DFT results

Task: estimate the r²SCAN result for an ordered alloy with P on 1 of 8 N sites in AlN in P63mc (wurtzite structure, neutral Al8N7P cell of symmetry P3m1, in tension along [0001], other stresses relaxed).
Answer: transverse strain ε_⊥ orthogonal to [2-1-10] and the load under an applied tensile strain of 1% -0.2 %, transverse strain ε_⊥ orthogonal to [2-1-10] and the load under an applied tensile strain of 2.5% -0.5 %, transverse strain ε_⊥ orthogonal to [2-1-10] and the load under an applied tensile strain of 5% -0.8 %, transverse strain ε_⊥ orthogonal to [2-1-10] and the load under an applied tensile strain of 7.5% -1.1 %, transverse strain ε_⊥ orthogonal to [2-1-10] and the load under an applied tensile strain of 10% -1.4 % and transverse strain ε_⊥ orthogonal to [2-1-10] and the load under an applied tensile strain of 11.2% -1.5 %

Q: What does r²SCAN give for an ordered alloy with carbon at a site fraction x = 1/8 on the arsenic sublattice of GaAs in F-43m (neutral Ga8As7C cell of symmetry F-43m, in tension along [111], other stresses relaxed)?
A: The transverse strain ε_⊥ orthogonal to [1-10] and the load under an applied tensile strain of 13.1% is -1.9 %, the transverse strain ε_⊥ orthogonal to [1-10] and the load under an applied tensile strain of 13.8% is -1.9 %, the transverse strain ε_⊥ orthogonal to [1-10] and the load under an applied tensile strain of 14.4% is -1.9 % and the transverse strain ε_⊥ orthogonal to [1-10] and the load under an applied tensile strain of 15% is -1.9 %.

Task: estimate the r²SCAN result for C in Fd-3m (under a constant hydrostatic pressure of 4 GPa, in tension along [111], other stresses relaxed, stress and strain counted from the hydrostatic state).
Answer: transverse strain ε_⊥ orthogonal to [1-10] and the load under an applied tensile strain of 13.2% -0.5 %, transverse strain ε_⊥ orthogonal to [1-10] and the load under an applied tensile strain of 13.8% -0.6 %, transverse strain ε_⊥ orthogonal to [1-10] and the load under an applied tensile strain of 14.4% -0.6 % and transverse strain ε_⊥ orthogonal to [1-10] and the load under an applied tensile strain of 15% -0.7 %

Q: What does r²SCAN give for Rh in Fm-3m (in tension along [210], other stresses relaxed)?
A: The lateral strain in the [001] direction at 11.2% elongation is -5.0 % and the lateral strain in the [001] direction at 12.5% elongation is -5.8 %.

Task: estimate the r²SCAN result for NbLiO3 in R3c (LiNbO3-type structure, in compression along [0001], other stresses relaxed) (remark: past the first instability in r2SCAN).
Answer: transverse strain perpendicular to the loading direction and to [2-1-10] at 18% compressive strain 5.0 %, transverse strain perpendicular to the loading direction and to [2-1-10] at 20% compressive strain 5.4 %, transverse strain perpendicular to the loading direction and to [2-1-10] at 22% compressive strain 5.6 %, transverse strain perpendicular to the loading direction and to [2-1-10] at 24% compressive strain 5.5 %, transverse strain perpendicular to the loading direction and to [2-1-10] at 26% compressive strain 5.4 % and transverse strain perpendicular to the loading direction and to [2-1-10] at 26.5% compressive strain 5.4 %